Simulation summary

At the HSE06 level, Tl2V5O13 (#107) shows a sizes of the largest moments within atomic spheres (V) of 0.64 μB. According to r2SCAN, CaMn2P2 (P-3m1) has a field gradient Vzz (Ca) of -0.52 ×10²¹ V/m², a field gradient's asymmetry (Ca) of 0.04, a quadrupole coupling size (Ca) of 0.513 MHz, a highest NQR line (Ca) of 0.110 MHz, a field gradient Vzz (Mn) of 0.79 ×10²¹ V/m² and a field gradient's asymmetry (Mn) of 0.91. According to r2SCAN+rVV10 shifted to the HSE06 gap, BaAg2Te2Se6 (#2) has a refractive index at long wavelengths of 4.04, an electronic permittivity of 16.3, a refractive index at 589 nm of 4.79, a birefringence at long wavelengths of 0.917, a birefringence at 589 nm of 0.533 and an onset of direct absorption at 1 per μm of 1.51 eV. According to r2SCAN, La2AgC (#63) has a shear modulus of 23.6 GPa, a Young's modulus of 62.5 GPa, a Poisson ratio of 0.33, a density of 6.84 g/cm³, a hydrostatic bulk modulus of 59.9 GPa and a universal anisotropy index of 0.30. According to r2SCAN+rVV10 shifted to the HSE06 gap, Bi5Nb3O15 (#30) has a theoretical onset above band gap of 1.43 eV, an onset of direct absorption at 10 per μm of 4.74 eV, a direct absorption at 589 nm of 0.00 per μm and an efficiency of an ideal solar cell 0.5 μm thick by direct absorption of 0.9 %. At the HSE06 level, LiSiBO4 (#82) shows a theoretical band gap of 8.59 eV. According to r2SCAN+rVV10, C11H16N6O6 (#2) has a distance to the next valence band of 0.00 eV. According to r2SCAN+rVV10, C8H18BBr2NO2 (P-1) has a formation energy of -0.34 eV per atom. According to r2SCAN, Ni5Cu3 (#65) has a states at the Fermi level of 0.77 per eV per atom. At the r2SCAN+rVV10 level, SbPS4 (#20) shows an electron effective mass of 0.69 electron masses. At the r2SCAN level, Heusler Fe2TiSn shows a permittivity at 633 nm (ε1) of 6.0 and a permittivity at 633 nm (ε2) of 15. At the r2SCAN+rVV10 level, Cs2RaBr4 (#122) shows an electron density of states mass of 0.32 m_e, an effective density of conduction states at 300 K of 4.6e+18 per cm³, a distance to the next conduction band of 0.70 eV, a hole mass of 3.9 m_e, a hole density of states mass of 7.8 m_e and an effective density of valence states at 300 K of 5.4e+20 per cm³. At the r2SCAN+rVV10 level, C7H13Cl2N3OPt (P-1) shows a field gradient Vzz (O) of -13.8 ×10²¹ V/m², a field gradient's asymmetry (O) of 0.82, a quadrupole coupling size (O) of 8.57 MHz and a highest NQR line (O) of 2.34 MHz. At the r2SCAN level, Y4GaCSb (#63) shows a shear modulus of 46.9 GPa, a Young's modulus of 116 GPa, a Poisson ratio of 0.24, a density of 5.28 g/cm³, a hydrostatic bulk modulus of 73.0 GPa and a universal anisotropy index of 0.57. According to HSE06, CoZrBr6 (#15) has a theoretical least direct gap of 3.53 eV. According to r2SCAN+rVV10, Cs2CdTe2 (#72) has an electron mass (along c) of 0.23 m_e, an electron mass (along a) of 0.30 m_e and an electron mass (along b) of 0.31 m_e. According to r2SCAN, Nb2NiZn3 (#194) has a reflectance (450 nm) of 52 %, a reflectance (550 nm) of 56 %, a reflectance (633 nm) of 56 % and a reflectance (650 nm) of 57 %. At the r2SCAN level, Ba4AuIn (C2/c) shows a formation energy of -0.45 eV per atom. At the r2SCAN level, MgAg6Al5 (#65) shows a width of hyperbolic range of 0.00 eV and a mean interband ε2 from 800 to 2500 nm of 53. At the r2SCAN level, Y3CuGa3Ge2 (P-62m) shows a colour CIELAB (L*) of 77, a colour CIELAB (a*) of 3, a colour CIELAB (b*) of -5 and a colour CIELAB (C*) of 6. At the r2SCAN+rVV10 level, AgBiSe2 (#43) shows a formation energy of -0.29 eV per atom. Measurements on AgBiSe2 (P-3m1) find a formation enthalpy of -0.244 eV/atom (298 K, EMF). According to r2SCAN+rVV10, Rb2Ag2SiS4 (C2/c) has an electrons per atom (filled shells, Rb 4p) of 6.0, a band centre from the valence band top (filled shells, Rb 4p) of -10.53 eV, an electrons per atom (filled shells, Ag 4d) of 9.8, a band centre from the valence band top (filled shells, Ag 4d) of -3.07 eV, an electrons per atom (filled shells, Si 3p) of 2.2 and an electrons per atom (filled shells, S 3p) of 4.9. At the r2SCAN+rVV10 level, MgGa2Te3Se (#1) shows an electron effective mass of 0.43 electron masses. At the r2SCAN+U level, FeIn2O4 (#141) shows a bulk over shear modulus of 2.83, a longitudinal sound speed of 5.95 km/s, a transverse sound speed of 2.91 km/s, a mean sound speed of 3.27 km/s, a Debye temperature of 414 K and a minimum lattice thermal conductivity of 1.2 W/(m K).